[PBEsol] Ti₃Mo₅ (Cmmm, orthorhombic) (remark: without LO-TO splitting): highest phonon wavenumber at q = 0 (without LO–TO splitting) = 278 cm-1
[PBEsol] RuIn₃ (P4₂/mnm, tetragonal), +2.4% shear strain between [001] and [110] (remark: without LO-TO splitting): highest phonon wavenumber at q = 0 (without LO–TO splitting) = 250 cm-1
[PBEsol] Co3InN (Pm-3m) (remark: without LO-TO splitting): highest phonon wavenumber at q = 0 (without LO–TO splitting) = 528 cm-1
[HISS] BaSb₂O₆ (Pbam, orthorhombic) (remark: without LO-TO splitting): highest phonon wavenumber at q = 0 (without LO–TO splitting) = 833 cm-1
[r2SCAN] Ta₄Nb₄NiPd₃ (I4mm, tetragonal), at 1.5 GPa (remark: without LO-TO splitting): highest phonon wavenumber at q = 0 (without LO–TO splitting) = 257 cm-1
[r2SCAN] TiCo5 (P-62m) (remark: doubtful; without LO-TO splitting): highest phonon wavenumber at q = 0 (without LO–TO splitting) = 266 cm-1
[r2SCAN+D3(BJ)] BSe (R-3m, rhombohedral), +0.8% biaxial strain in the (0001) plane (remark: without LO-TO splitting): highest phonon wavenumber at q = 0 (without LO–TO splitting) = 1042 cm-1
[PBEsol] MgCdZnS₃ (R3m, rhombohedral) (remark: without LO-TO splitting): highest phonon wavenumber at q = 0 (without LO–TO splitting) = 359 cm-1